orthorhombic BaMg$_{5}$In$_{2}$ (space group Immm, #71), spin-orbit: if heavy by isotropic Eliashberg theory in r²SCAN => superconducting temperature by isotropic Eliashberg theory 0.0 K
orthorhombic SmZn$_{2}$ (space group Imma, #74) by isotropic Eliashberg theory in r²SCAN => superconducting temperature by isotropic Eliashberg theory 3.0 K
hexagonal Ta$_{2}$SnC (space group P6$_{3}$/mmc, #194), spin-orbit: if heavy by Eliashberg theory (on r²SCAN's linear response, with PBEsol's spin-orbit correction) => superconducting temperature by isotropic Eliashberg theory 1.0 K, superconducting temperature by anisotropic Eliashberg theory in r2SCAN, with any correction for spin-orbit coupling 1.1 K, electron-phonon coupling λ 0.48, logarithmic mean energy of the phonons that couple in r2SCAN, with any correction for spin-orbit coupling 17.6 meV, Sommerfeld coefficient γ in r2SCAN, with any correction for spin-orbit coupling 4.93 mJ/(mol K²), London penetration depth without defects in r2SCAN, with any correction for spin-orbit coupling 44 nm
LaAlGe2 (space group P-3m1) by isotropic Eliashberg theory in PBEsol => superconducting temperature by isotropic Eliashberg theory 2.8 K
KAg3Al2 (space group Cmcm) by isotropic Eliashberg theory in r²SCAN => superconducting temperature by isotropic Eliashberg theory 0.0 K
tetragonal ZrCu$_{2}$Al$_{5}$ (space group I4/mmm, #139) by isotropic Eliashberg theory in r²SCAN => superconducting temperature by isotropic Eliashberg theory 0.0 K
Ti$_{3}$SiC$_{2}$ MAX phase by isotropic Eliashberg theory in PBEsol => superconducting temperature by isotropic Eliashberg theory 0.0 K
rhombohedral LiSc$_{4}$Al$_{3}$ (space group R$\bar{3}$m, #166) by isotropic Eliashberg theory in r²SCAN => superconducting temperature by isotropic Eliashberg theory 0.0 K